Calculated properties

Formula & Space group & System & Theory & Remark & Result \\
\hline
LaScBiAlO6 & R3, no. 146 & - & GW (G₀W₀@PBE) & - & calculated band gap Eg 3.62 eV \\
Mo2ZrCN2 & I4/mmm, no. 139 & - & PET-OMat-S (machine-learned potential) & - & C44 70.74 GPa; ν (Hill average) 0.328; longitudinal acoustic velocity (polycrystalline average) 6.992 km s⁻¹; vt (polycrystal) 3.541 km s⁻¹; elastic-constant Debye temperature TD 531.4 K \\
Al2SeS & P3m1, no. 156 & P3m1 chemical order, 33% hetero-pairs & PBE+D3(BJ) & - & mean atomic volume 23.0 Å^3/atom \\
cubic LaAlO3 & Pm-3m & +1.12% shear strain between [001] and [110] & PBE & without LO-TO splitting & highest phonon wavenumber at q = 0 (without LO–TO splitting) 643 cm^-1 \\
MoGeSi & Cmmm, no. 65 & under uniaxial strain of +1.2% in the [001] direction & PET-MAD-S 1.6 (machine-learned potential) & - & mean atomic volume 14.3 Å^3/atom \\
zinc-blende SnC & - & - & PBEsol & without LO-TO splitting & highest phonon wavenumber at q = 0 (without LO–TO splitting) 556 cm^-1 \\
InGa2B2P5 & I-4m2, no. 119 & (001) biaxial strain, ε = -0.5% & PBEsol & - & lattice parameter along the a axis 3.560 Å; unit-cell parameter c 26.94 Å; ρ 4.191 g/cc; average nearest-neighbor distance 2.174 Å; shortest center-to-vertex distance in the P coordination polyhedron 2.062 Å; longest P bond length in the first coordination shell 2.308 Å \\
GeHfO3 & Pm-3m & - & MACE-MPA-0 (machine-learned potential) & - & mean atomic volume 13.8 Å^3/atom \\
YIn2GaN4 & I4/mmm, no. 139 & - & LDA & doubtful: it includes the strain energy of another functional's geometry & formation enthalpy -0.58 eV atom⁻¹ \\
NaLaTi2O6 & P4/mmm, no. 123 & (110) biaxial strain, ε = +2% & PET-OMat-S+D3(BJ) (machine-learned potential) & - & mean atomic volume 12.0 Å^3/atom \\
K2As4S7 & C2/c & on the lattice of K2Sb4S7 & MS2 & - & hole eff. mass (directional harmonic avg.) 2.647 m_0 \\
PtCuAl2 & P-3m1, no. 164 & - & PBE & - & formation enthalpy -0.40 eV atom⁻¹ \\
La2ScInO6 & P21/c, no. 14 & (001) biaxial strain, ε = -1.2% & PBEsol & - & mean atomic volume 13.3 Å^3/atom \\
ZrTiNbN3 & Imm2 & -2.25% uniaxial strain along [100] & PBE & - & mean atomic volume 10.8 Å^3/atom \\
Cd4Mn2S3Se3 & P3m1 & - & r2SCAN & - & formation enthalpy -0.84 eV atom⁻¹ \\
TaC & P-6m2 & on the lattice of TaN & PW91 & - & density of electronic states g(E) within roughly 0.2 eV on either side of the Fermi level 0.714 states/eV per atom; mean carrier speed at the Fermi energy 4.172 10⁵ m/s \\
wurtzite-derived ZnSiN2 & - & [010], [001] shear strain component = +6.75% & r2SCAN & - & calculated min. direct gap 3.846 eV \\
half-Heusler ThPtSn & - & - & PET-OMat-S (machine-learned potential) & - & longitudinal acoustic velocity (polycrystalline average) 3.820 km s⁻¹; vt (polycrystal) 1.923 km s⁻¹; elastic-constant Debye temperature TD 215.7 K \\
PbZn4SeTe4 & R3m, no. 160 & - & HSE06 & - & calculated min. direct gap 1.459 eV \\
YSc2AlN4 & Cccm, no. 66 & - & LDA & - & hole eff. mass (directional harmonic avg.) 0.335 m_0 \\
Sc3Al2BN6 & P3m1, no. 156 & - & r2SCAN & - & hole eff. mass (directional harmonic avg.) 1.817 m_0 \\
HfSi2CGe2 & P3m1 & - & revPBE & - & density of electronic states g(E) within roughly 0.2 eV on either side of the Fermi level 0.121 states/eV per atom \\
CuCo3 & R-3m, no. 166 & - & EAM (force field) & - & GH 60.85 GPa; Hill-averaged Young's modulus 161.7 GPa; C11 267.4 GPa; C12 116.5 GPa; C13 90.18 GPa; C33 283.2 GPa \\
RuIrO4 & Cmmm, no. 65 & (010) biaxial strain, ε∥ = -2.4%, ε⊥ = 0 & r2SCAN & - & density of electronic states g(E) within roughly 0.2 eV on either side of the Fermi level 0.408 states/eV per atom; E_strain 33.79 meV/atom; mean biaxial stress (tension positive) -22.06 GPa \\